{"formula": "C8H10N6O5", "sg": "P21", "xc": "r2SCAN+rVV10", "heat of formation [eV atom⁻¹]": -0.20}
{"formula": "LiRuIn2", "sg": "Fm-3m", "xc": "DFT (r2SCAN)", "calculated E_gap [eV]": 0.00}
{"formula": "CoIr3Ga4", "sg": "I4/mmm", "xc": "DFT (r2SCAN)", "Co 3d projected DOS at the Fermi level (states/eV per Co atom)": 0.29, "Ir 5d projected DOS at the Fermi level (states/eV per Ir atom)": 0.31, "Ga 4s projected DOS at the Fermi level (states/eV per Ga atom)": 0.042, "Ga 4p projected DOS at the Fermi level (states/eV per Ga atom)": 0.11}
{"formula": "Ca2YMoO6", "sg": "P21/c", "xc": "r2SCAN+U", "electric field gradient Vzz at Ca [×10²¹ V/m²]": -3.05, "EFG asymmetry (Ca)": 0.63, "magnitude of e²qQ/h at the Ca site [MHz]": 3.01, "Ca NQR frequency ν_NQR (highest line) [MHz]": 0.618, "electric field gradient Vzz at Y [×10²¹ V/m²]": 5.15, "EFG asymmetry (Y)": 0.79}
{"formula": "FePtSb6", "sg": "C2/m", "xc": "r2SCAN+rVV10", "calculated min. direct gap [eV]": 0.29, "calculated Eg^SOC [eV]": 0.29}
{"formula": "LiN2HO6", "sg": "C2/c", "xc": "hybrid DFT (HSE06)", "calculated min. direct gap [eV]": 5.20, "calculated Eg^SOC [eV]": 5.20}
{"formula": "Ag2ZrIn", "sg": "Fm-3m", "xc": "DFT (r2SCAN)", "imaginary dielectric function ε2 (interband only) at 0.5 eV": 2.4, "imaginary dielectric function ε2 (interband only) at 0.75 eV": 7.7, "imaginary dielectric function ε2 (interband only) at 1 eV": 13, "imaginary dielectric function ε2 (interband only) at 1.25 eV": 16, "imaginary dielectric function ε2 (interband only) at 1.5 eV": 18, "imaginary dielectric function ε2 (interband only) at 2 eV": 13}
{"formula": "NbP2NCl12", "sg": "C2/c", "xc": "r2SCAN+rVV10", "electric field gradient Vzz at N [×10²¹ V/m²]": 6.69, "EFG asymmetry (N)": 0.17, "magnitude of e²qQ/h at the N site [MHz]": 3.31, "N NQR frequency ν_NQR (highest line) [MHz]": 2.62}
{"formula": "TiNbPdZn", "sg": "P4mm", "xc": "DFT (r2SCAN)", "magnetisation μ0M [T]": 0.098, "P(EF) [%]": 29}
{"formula": "Sc3AuC2", "sg": "P63/mmc", "xc": "DFT (r2SCAN)", "B0 [GPa]": 113}
{"formula": "Ba3GaAlSi2", "sg": "Imm2", "xc": "DFT (r2SCAN)", "Ba 5d projected DOS at the Fermi level (states/eV per Ba atom)": 0.52, "Ga 4s projected DOS at the Fermi level (states/eV per Ga atom)": 0.028, "Ga 4p projected DOS at the Fermi level (states/eV per Ga atom)": 0.25, "Al 3p projected DOS at the Fermi level (states/eV per Al atom)": 0.23, "Si 3p projected DOS at the Fermi level (states/eV per Si atom)": 0.15}
{"formula": "PtAu2Bi4", "sg": "Cmmm", "xc": "r2SCAN+rVV10", "average Bader volume of Pt [Å³]": 25.1, "average Bader volume of Au [Å³]": 26.1, "average Bader volume of Bi [Å³]": 27.9}
{"formula": "GdZrAu2Ga2", "sg": "P-6m2", "xc": "DFT (r2SCAN)", "calculated Eg^SOC [eV]": 0.00}
{"formula": "YPdAs", "sg": "P63/mmc", "xc": "hybrid DFT (HSE06)", "calculated E_gap [eV]": 0.00}
{"formula": "LiRu2(P2O7)2", "sg": "P-1", "xc": "DFT (r2SCAN)", "average Bader volume of Li [Å³]": 4.6, "average Bader volume of Ru [Å³]": 11.2, "average Bader volume of P [Å³]": 2.8, "average Bader volume of O [Å³]": 15.3}
{"formula": "Mg6IrPt2", "sg": "P-3m1", "xc": "DFT (r2SCAN)", "ρλ along the worst axis [×10⁻¹⁶ Ω m²]": 15.9}
{"formula": "Li2PtH2", "sg": "Immm", "xc": "hybrid DFT (HSE06)", "calculated E_gap [eV]": 0.00}
{"formula": "V6Zn7", "sg": "R-3m", "xc": "DFT (r2SCAN)", "heat of formation [eV atom⁻¹]": -0.08}
{"formula": "NaCa2RuO6", "sg": "P21/c", "xc": "hybrid DFT (HSE06)", "highest Ru on-site moment magnitude within atom-centered spheres [Bohr magnetons]": 0.51, "highest O on-site moment magnitude within atom-centered spheres [Bohr magnetons]": 0.16}
{"formula": "Ba2SnSbAs", "sg": "P21/m", "xc": "r2SCAN+rVV10", "average Bader volume of Ba [Å³]": 31.4, "average Bader volume of Sn [Å³]": 36.2, "average Bader volume of Sb [Å³]": 51.3, "average Bader volume of As [Å³]": 41.4}
{"formula": "SrCaTe2", "sg": "P63/mmc", "xc": "r2SCAN+rVV10", "B0 [GPa]": 38}
{"formula": "SrCd(OH)2Cl2", "sg": "P3m1", "xc": "r2SCAN+rVV10", "electron effective mass m* [m₀]": 0.47}
{"formula": "SrC8", "sg": "P6/mmm", "xc": "DFT (r2SCAN)", "imaginary dielectric function ε2 (interband only) at 3 eV": 0.98, "imaginary dielectric function ε2 (interband only) at 5 eV": 2.1}
{"formula": "Li2MgMnF6", "sg": "R3", "xc": "r2SCAN+U", "VB effective density of states at room temperature [cm^-3]": 2.9e+21, "splitting between the top valence band and the next same-spin band [eV]": 0.00, "energy spacing ΔE between the α- and β-spin valence-band tops [eV]": 2.90}